RPBE on rescaled r²SCAN geometries predicts that a freestanding 1.69-nm-diameter nanowire oriented along the [100] direction of Mo (molybdenum) in Im-3m, No. 229 (45 atoms per repeat) has a density of states at the Fermi level of 0.998 states/(eV atom). r²SCAN+rVV10 predicts that a free-standing (100) slab of tetragonal (P42/nmc) HfO2 with 12 cation layers (indexed on a 3.6 × 3.6 × 5.2 Å cell, bare) (remark: not checked against measurements; it may have no barrier to the lower form; only metastable) has a mean bond length of O bound to 2 cations (at the face with the higher vacuum level) of 2.05 Å, a mean Bader charge of O bound to 2 cations (at the face with the higher vacuum level) of -1.27 e, a mean bond length of O bound to 3 cations (at the face with the higher vacuum level) of 2.15 Å and a mean Bader charge of O bound to 3 cations (at the face with the higher vacuum level) of -1.31 e. transition-state theory on optB88-vdW//r²SCAN+rVV10 predicts that the reaction H2 → H* + H* (with one H going to the surface's N) on bare cubic TaN(100), distorted (1.54 nm² cell, gas at 10 Pa) (remark: r2SCAN+rVV10 missed its lab check on barriers; a structure isn't fully relaxed; its electronic state is in doubt; the ideal slab's distortion is peculiar to this cell; the product can fall back, so it assumes a further step that takes 1 s; with estimated vibrations) has a log10 of the net rate per site in s⁻¹, ignoring competing reactions (150 °C) of -7.2, a log10 of the net rate per site in s⁻¹, ignoring competing reactions (250 °C) of -7.9, a log10 of the net rate per site in s⁻¹, ignoring competing reactions (350 °C) of -8.3 and a log10 of the net rate per site in s⁻¹, ignoring competing reactions (450 °C) of -8.6. r²SCAN+rVV10 gives the reaction Mo(cht)(CO)3 → C10H7MoO3* + H* (by C-H scission, on the surface's metal atoms; Mo(cht)(CO)3 = tricarbonyl(cycloheptatriene)molybdenum) at a full inhibitor layer of butylphosphonic acid (bound by BuPO3H2 → PC4H10O3* + ½ H2; 5.6 per nm²) on clean (100) surface of TiN (1.78 nm² cell) (remark: not checked against measurements; a surface atom is drawn up, over an unknown barrier; from a constrained structure, not a true saddle; its electronic state is in doubt) a transition-state energy (relative to the separated reactants) of 9.35 eV, an activation barrier (from the adsorbed state) of 9.79 eV and a shift of the transition-state energy by the inhibitor (inhibited less uninhibited surface, each at its best site) of 10.07 eV. RPBE on PBEsol geometries gives interstitial N at the 1/2⟨110⟩ 60° dislocation in Ir in Fm-3m (Burgers vector 1/2⟨110⟩, line along ⟨110⟩, glide plane (111), one defect per 8.1 Å of line) (remark: the same calculation in r2SCAN missed its lab check in other metals) a binding energy to the dislocation (positive if they attract) of 1.59 eV. r2SCAN gives interstitial molecular O2 in amorphous indium zinc oxide (In:Zn = 1:5) (mean over sites beside voids) (remark: a learned potential made the glass; not checked against measurements, and a related check on crystals missed; the sites that gave a value needn't be typical) a transition level below conduction band (0/-2) of 0.46 eV and a transition level below conduction band (0/-1) of 0.75 eV. r²SCAN+rVV10 gives a surface Co atom (bonded to 9 Co, and to Cl of the adsorbate; 0.1 Å above the adsorbate-free surface's top heavy atom; one of 3 alike) beside reacted AlMe2Cl (split into CH3Al (on Co), CH3 (on Co) and Cl (on Co)) on adsorbate-free Co (0001) facet (coverage 1.19 per nm²) (remark: other products may be lower) a shortest bond length Co-Co of 2.42 Å, a longest bond length Co-Co of 2.52 Å and a bond length Co-Cl (to the adsorbate) of 2.34 Å. HSE06-D3(BJ)//r²SCAN+rVV10 predicts that the reaction SiH4(g) + Cl* → H* + SiH3Cl(g) (exchange with a surface group; the two bonds swap partners) at a surface Si atom on Si0.5Ge0.5(001) 2×1, Cl-covered, strained to Si, −2.0% (2.36 nm² cell) (remark: not checked against measurements; one random arrangement of the alloy) has an activation barrier (from the adsorbed state) of 1.47 eV, a transition-state energy (relative to the separated reactants) of 1.29 eV, a reverse barrier (from the adsorbed products) of 1.41 eV and an overall barrier (largest rise from any state to a later one, desorption included) of 1.47 eV. r²SCAN with half a core hole predicts that an O atom (neighbours Ga at 1.82 Å (which has 4 O), Zn at 1.96 Å (4 O), In at 2.05 Å (5 O)) in underdense amorphous InGaZnO4 of density 5.53 g/cm³ (defect-free, quenched sample 2, 1 eV broadening, energy scale calibrated to ZnO's measured peak) (remark: not checked against measurements; a learned potential made the glass) has a peak cross-section of the O K-edge absorption (1st of 3 peaks) of 1.06 Mb, a peak cross-section of the O K-edge absorption (2nd of 3 peaks) of 1.04 Mb and a peak cross-section of the O K-edge absorption (3rd of 3 peaks) of 0.46 Mb. RPBE on rescaled r²SCAN geometries gives interstitial C (C_i) in Ti2N (dititanium nitride) in P42/mnm, No. 136 (another low site, C next to 6 Ti, 1.78 Å from the nearest ideal Ti site) (remark: not checked against measurements; the lowest interstitial has a host atom off its site, which may take a high barrier to reach) a relative energy (above r2SCAN's most stable site, which has C next to 6 Ti, host N displaced off the lattice sites; without zero-point energy) of 0.07 eV. HSE06-D3(BJ)//r²SCAN+rVV10 gives the etch step (*O)SiF3 + H2(g) → *OH + SiHF3(g) (H2 breaking the last Si-O back bond; once the site has reacted with 1 HF) on OH-terminated α-quartz SiO2(0001) (geminal silanols, 9.7 OH/nm²) (1.44 nm² cell) a calculated gap of the thin slab with its surface states (before the step) of 7.45 eV, a highest occupied level of the slab (before the step, relative to vacuum) of -9.12 eV, a lowest unoccupied level of the slab (before the step, relative to vacuum) of -1.66 eV, a calculated gap of the thin slab with its surface states (after the step, with any gaseous product gone) of 7.42 eV, a highest occupied level of the slab (after the step, with any gaseous product gone, relative to vacuum) of -9.07 eV and a lowest unoccupied level of the slab (after the step, with any gaseous product gone, relative to vacuum) of -1.65 eV. PBEsol (partly with r²SCAN force constants) + T-matrix and Boltzmann transport gives N on O's site in rutile GeO2 in P42/mnm (neutral, 1 unpaired electron, averaged over directions) (remark: the same calculation in r2SCAN missed its lab check; leaves out scattering by the defect's spin or reorientation) a lattice thermal conductivity at 300 K (1e17 defects/cm³) of 44.9 W/(m K), a lattice thermal conductivity at 300 K (1e18 defects/cm³) of 44.9 W/(m K), a lattice thermal conductivity at 300 K (1e19 defects/cm³) of 44.8 W/(m K), a lattice thermal conductivity at 300 K (1e20 defects/cm³) of 43.4 W/(m K) and a lattice thermal conductivity at 300 K (1e21 defects/cm³) of 34.9 W/(m K). ωB97M(2)//PBE0-D3(BJ) predicts that the gas-phase reaction N(CH3)3 → N(CH3)2 + CH3 has a reaction enthalpy at 298 K of 334.6 kJ/mol. optB88-vdW//rev-vdW-DF2 predicts that a (112) slab of ZrAl3 (zirconium trialuminide) in I4/mmm, No. 139 (outer planes as cut: Al2/AlZr/Al2/AlZr at depths of 0.0/0.7/1.3/2.0 Å, axes: 4.0 × 4.0 × 17.3 Å) (remark: not checked against measurements) has a work function of 4.35 eV. Experimentally, ZrAl3 (phase not stated) has a work function of 3.31 eV (1400 K, approximate). HSE06-D3(BJ)//r²SCAN+rVV10 gives tetrakis(dimethylamido)hafnium adsorbed on a full inhibitor layer of bis(dimethylamino)dimethylsilane (bound by SiMe2(NMe2)2 + H* → SiC4H12N* + C2H7N; 2.0 per nm²), less one molecule per cell, on OH-terminated amorphous TiO2 (4.1 OH nm⁻²) (1.46 nm² cell) (remark: not checked against measurements; one patch of a glass that a learned potential made) a molecular adsorption energy (negative if bound) of -2.00 eV. ωB97M-V//ωB97X-D3(BJ) gives TaO2⁺ formation from gaseous TaO2I⁺ by neutral loss of I (remark: not checked against measurements) a dissociation energy at 0 K of 1.96 eV. LDA predicts that Pca2₁ ZrO2 with 6.25% Sc on cation sites, compensated by vacancies on 1.56% of O sites (stress-free, one quasi-random Zr30Sc2O63 cell) (remark: not checked against measurements) has a Hill bulk modulus of 222 GPa and a Hill shear modulus of 103 GPa. harmonic transition-state theory on RPBE//rev-vdW-DF2 predicts that the elementary step Ti(CH3CH(CH2)CH3)Br3* → TiBr3* + CH3CH(CH2)CH3* over γ-TiAl(110) with Al termination has a log10 of the forward rate constant in s⁻¹ (200 °C) of 9.6, a log10 of the forward rate constant in s⁻¹ (300 °C) of 10.1 and a log10 of the forward rate constant in s⁻¹ (400 °C) of 10.5. RPBE//r²SCAN+rVV10 predicts that the reaction Al* + F* + HCl(g) → AlCl* + HF(g) at a top Al atom (originally bonded to 3 N and 3 F) on AlN(0001), with three F for every four top Al atoms (1.33 nm² cell) (remark: not checked against measurements; the polar slab has an unscreened field) has a reaction energy of the ligand's uptake of 0.12 eV. RPBE//r²SCAN+rVV10 gives the etch step *WF4 + *F → WF5(g) (the W is an adatom, and takes F from the terrace) on W(110) with 8.0 F/nm² on the terrace (1.13 nm² cell) (remark: not checked against measurements; the open-shell product is less sure) a reaction energy (to the separated products) of 2.07 eV and a desorption energy of the gaseous product of 1.47 eV. LDA predicts that polar orthorhombic (Pca21) Hf0.5Zr0.5O2 with Y on 6.25% of the cation sites and Ta on 6.25% of the cation sites ((001) film at -2% biaxial strain, one quasi-random Hf14Zr14Y2Ta2O64 cell) (remark: not checked against measurements) has a mean static permittivity (at fixed strain) of 21.9, a static permittivity normal to the film (at fixed strain) of 22.9, a mean optical permittivity of 5.35, a static permittivity along the long axis a (at fixed strain) of 19.2, a static permittivity along b (at fixed strain) of 23.5 and a static permittivity along the polar axis c (at fixed strain) of 22.9. PBE0-D3(BJ)//ωB97X-D3(BJ) gives gaseous La(NH2)3 (name: triamidolanthanum) (remark: not checked against measurements) a vertical ionization energy of 7.75 eV, an adiabatic ionization energy of 7.38 eV, an adiabatic electron affinity of 0.27 eV and an anion vertical detachment energy of 0.46 eV. r²SCAN+rVV10//rev-vdW-DF2 predicts that a SiCl2I2 surface species on C54-TiSi2(131) with Si and Ti in the outermost layer (axis lengths a < b < c) (remark: the same calculation in rev-vdW-DF2 missed its lab check; an adsorbate has partly split; some starts fell apart, so it may be short-lived) has an adsorption energy (negative if bound) of -2.53 eV and a formation energy (against HCl(g), SiH4(g), HI(g) and H2(g)) of -5.51 eV. ωB97M-V//ωB97X-D3(BJ) gives gaseous In(NEtMe) (name: (ethylmethylamido)indium) (remark: not checked against measurements) an adiabatic ionization energy of 6.80 eV.